formula & case & method & remark & result \\
\hline
gaseous AlMe(NHtBu) & name: (tert-butylamido)(methyl)aluminium & ωB97M-V without VV10//ωB97X-D3(BJ) & not checked against measurements & mean static electronic polarizability 16.7 Å³ \\
third intermediate in the aqueous cleavage of the Si-Ge bond of SiH2(GeH3)-GeH3 (a cluster model of SiGe) by HF2⁻ with NH4⁺ & 3 further explicit waters, etchant at 1 mol/L, its parts already together, associative path; at this point: with the bond broken and a new group on the center & B3LYP-D4/C-PCM & - & Si-Ge distance (bond to the leaving group) 5.800 Å \\
elementary step cyclo[CCHCHCHCH]* → cyclo[CCCHCHCH]* + H* on the Rh(211) surface & - & harmonic transition-state theory on rev-vdW-DF2 & this method missed its lab check on barriers & log10 of the forward rate constant in s⁻¹ (200 °C) 5.5; log10 of the forward rate constant in s⁻¹ (300 °C) 6.8; log10 of the forward rate constant in s⁻¹ (400 °C) 7.7; log10 of the backward rate constant in s⁻¹ (300 °C, per site at unit coverages) 7.8 \\
the reaction COOH* → CO* + OH* on Si-terminated C54-TiSi2(111) & - & harmonic transition-state theory on optB88-vdW//rev-vdW-DF2 & the same calculation in rev-vdW-DF2 missed its lab check on barriers & log10 of the forward rate constant in s⁻¹ (200 °C) 8.0; log10 of the forward rate constant in s⁻¹ (300 °C) 9.1; log10 of the forward rate constant in s⁻¹ (400 °C) 9.8; log10 of the backward rate constant in s⁻¹ (300 °C, per site at unit coverages) -2.6 \\
surface formed by adsorbing HCl on bare InP(110) at an areal density of 2.0 nm⁻² & removal of one surface atom as InCl3(g), surface area of 1.47 nm² per cell & r2SCAN+rVV10 & not checked against measurements; an upper bound & removal energy (at the easiest site found, with any ligands taken from the surface) 3.94 eV \\
gas-phase reaction [Ga(vinyl)3]2 → 2 Ga(vinyl)3 & - & r2SCAN-D4//PBE0-D3(BJ) & not checked against measurements; the dimer is a loose pair & dissociation enthalpy at 298 K 64.3 kJ/mol \\
gas-phase addition of SiH$_4$ to OsO$_4$ to form OsH(O)$_3$(SiH$_3$O) & - & CCSD(T)//ωB97X-D3(BJ) & not checked against measurements; a species has a lower, rearranged form & reaction enthalpy at 298 K -7.8 kJ/mol \\
SiI$_4$ adspecies on the Si termination of Mo$_3$Si(110) & - & r2SCAN+rVV10//rev-vdW-DF2 & the same calculation in rev-vdW-DF2 missed its lab check on binding energies; some starts fell apart, so it may be short-lived & harmonic free energy of adsorption at 10 Pa (200 °C) -1.11 eV; harmonic free energy of adsorption at 10 Pa (300 °C) -0.85 eV; harmonic free energy of adsorption at 10 Pa (400 °C) -0.58 eV \\
antipolar orthorhombic (Pbca) HfO2 with Gd on 12.5% of the cation sites, Ge on 6.25% of the cation sites and compensating vacancies on 3.12% of the O sites & stress-free, one quasi-random Hf26Gd4Ge2O62 cell & HSE06 on r2SCAN+rVV10 geometries & not checked against measurements; a more distorted form of the stress-free antipolar phase is lower & energy relative to the polar Pca21 phase 12.5 meV per formula unit \\
hydroxylated ($\bar{1}$11) surface of monoclinic ZrO$_2$, with 4.5 bridging OH groups per nm² & (cyclopentadienyl)tris(dimethylamido)hafnium adsorbed, 1.33 nm² surface unit cell, gas-phase pressure of 10 Pa & transition-state theory on optB88-vdW//r2SCAN+rVV10 & not checked against measurements; a lower, reacted state exists; includes a rearrangement of the surface & log10 of the equilibrium fractional coverage by the intact molecule, ignoring reactions (250 °C) -8.0 \\
clean Mo(110) surface & reaction MoO2Cl2 → MoO2Cl* + Cl* at a full inhibitor layer of pyrrole (bound by pyrrole → C4H4N* + ½ H2; 4.6 per nm²), 1.54 nm² surface unit cell, gas-phase pressure of 10 Pa & transition-state theory on rev-vdW-DF2//r2SCAN+rVV10 & not checked against measurements; from a constrained structure, not a true saddle; other bonds change too; the adsorbed precursor is ionized, so this holds only at about one per cell; the inhibitors move aside, over an unknown barrier; the product can fall back, so it assumes a further step that takes 1 s; the top may be a constrained point on the way into the layer; with estimated vibrations & log10 of the net rate per site in s⁻¹, ignoring competing reactions (250 °C) -3.9; log10 of the net rate per site in s⁻¹, ignoring competing reactions (400 °C) -6.2; log10 of the net rate per site in s⁻¹, ignoring competing reactions (550 °C) -7.6 \\
indium gallium oxide (amorphous, 1 In per 2 Ga) & Ga atom (bonded to 4 O; 3.18 Å from the defect) at interstitial H (charge -1; as a hydroxyl; nearest metals In at 2.6 Å, In at 2.7 Å, Ga at 2.9 Å, Ga at 3.0 Å and Ga at 3.2 Å) & r²SCAN & not checked against measurements; a learned potential made the glass; metals trap two of the electrons, and in HSE06 such forms are almost never as stable as charge +1; includes a lasting rearrangement of the glass; without the cell's charged background, about 0.2 eV higher per unit of positive charge; with the core hole its sign may differ & initial-state Ga 1s binding-energy shift (relative to its element's mean in the defect-free film) -0.47 eV; initial-state Ga 1s binding-energy shift (relative to the same atom without the defect) -0.17 eV \\
gallium zinc oxide (amorphous, 1 Ga per 5 Zn) & Zn atom (neighbours O at 1.94, 1.97, 2.01 and 2.08 Å; nearest metal Zn at 2.86 Å; 4.21 Å from the defect) at interstitial H (charge 0; as H on metal; nearest metals Zn at 1.7 Å, Zn at 1.8 Å, Zn at 3.0 Å, Zn at 3.2 Å and Zn at 3.3 Å) & LAK on r2SCAN geometries & a learned potential made the glass; this form is never the stable one in HSE06 & net s spin on the atom (in its PAW sphere) -0.002 electrons; net p spin on the atom (in its PAW sphere) 0.000 electrons; net d spin on the atom (in its PAW sphere) 0.006 electrons \\
gaseous HfHF3 & name: trifluorohydridohafnium & PBE0-D3(BJ)//ωB97X-D3(BJ) & not checked against measurements & vertical ionization energy 11.89 eV; adiabatic ionization energy 10.93 eV; adiabatic electron affinity 0.26 eV; anion vertical detachment energy 1.68 eV \\
indium zinc oxide (amorphous, 2 In per 1 Zn) & O atom (bonded to 2 In and 2 Zn; 3.86 Å from the defect) at an O vacancy holding one H (charge -1; as H on metal; the missing O was bonded to 3 In and 1 Zn; nearest metals Zn at 1.8 Å, In at 1.8 Å, In at 2.2 Å, Zn at 2.9 Å and In at 3.2 Å) & r²SCAN & not checked against measurements; a learned potential made the glass; it may ionize in a larger cell; metals trap two of the electrons, and in HSE06 such forms are almost never as stable as charge +1; without the cell's charged background, about 0.2 eV higher per unit of positive charge; with the core hole its sign may differ & initial-state O 1s binding-energy shift (relative to its element's mean in the defect-free film) 0.01 eV; initial-state O 1s binding-energy shift (relative to the same atom without the defect) 0.06 eV \\
the gas-phase dissociative ionization e⁻ + Ru(cod)(CO)3 → Ru(CO)3 + cod⁺ + 2 e⁻ & cod: 1,5-cyclooctadiene & PBE0-D3(BJ)//ωB97X-D3(BJ) & not checked against measurements & thermochemical threshold energy at 0 K 10.83 eV \\
Al adatom on the Al-terminated D0_22 Al$_3$Nb(110) surface & non-reconstructed surface, lowest-γ termination & r²SCAN & not checked against measurements & effective formation energy (against the bulk, stoichiometric crystal at 300 °C) 0.63 eV \\
MoF$_2$Cl$_2$⁺ + F + 2e⁻ channel in electron ionization of gaseous MoF$_3$Cl$_2$ & - & r2SCAN-D4//ωB97X-D3(BJ) & not checked against measurements & thermochemical threshold energy at 0 K 12.81 eV \\
gaseous Ga(OMe)2 & name: dimethoxogallium & PBE0-D3(BJ)//ωB97X-D3(BJ) & not checked against measurements & vertical ionization energy 8.29 eV; adiabatic ionization energy 7.43 eV; vertical electron affinity 1.51 eV; adiabatic electron affinity 2.11 eV; anion vertical detachment energy 2.54 eV \\
gaseous Si(nBu)F & name: butylfluorosilicon & ωB97M-V//ωB97X-D3(BJ) & not checked against measurements & adiabatic electron affinity 0.34 eV \\
bare Ta(110) & etch step Cl2(g) → 2 Cl (each on 3 Ta) (Cl2 breaking its Cl-Cl bond), 1.23 nm² cell & r2SCAN+rVV10 & not checked against measurements; no saddle was found & activation barrier (from the start of the path) 0.00 eV \\
the gas-phase reaction Si(iPr)(NMe2)3 → SiH(NMe2)3 + propene & - & ωB97M(2)//PBE0-D3(BJ) & not checked against measurements & reaction enthalpy at 298 K 114.3 kJ/mol \\
NH$_3$ adsorbed on the clean Cu$_2$O(111) surface & undissociated, 0.81 molecules/nm² & RPA@PBEsol//r2SCAN+rVV10 & - & adsorption energy (negative if bound) -1.61 eV \\
reaction Mo((CH3)3CN)2(N(CH3)2)(NH3)* → Mo((CH3)3CN)2(NH3)* + N(CH3)2* on Mo/N-terminated β-Mo2N(001) & - & harmonic transition-state theory on RPBE//rev-vdW-DF2 & the program warned about an electronic state; the barrier may be too low, as DFT didn't follow the whole path & log10 of the forward rate constant in s⁻¹ (200 °C) 6.0; log10 of the forward rate constant in s⁻¹ (300 °C) 7.4; log10 of the forward rate constant in s⁻¹ (400 °C) 8.3; log10 of the backward rate constant in s⁻¹ (300 °C, per site at unit coverages) 1.3 \\